Ba2IrZnO6 [Fm-3m], +1% biaxial strain in the (001) plane | PBEsol+SOC (remark: not the ground state) | net magnetic moment μ 0.17 μ_B/atom
TaPd [P4/mmm] | SevenNet-l3i5 (machine-learned potential) (remark: without LO-TO splitting) | top zone-centre optical mode 197 1/cm
Na₂CdSnTe₄ [I4̄] | LDA (remark: doubtful: it includes the strain energy of another functional's geometry) | enthalpy of formation -0.43 eV per atom
hexagonal La₂O₃ [P3̄m1], ε_[112̄0] = -3%, uniaxial | r²SCAN | mean lateral strain ε_lat 1.438 %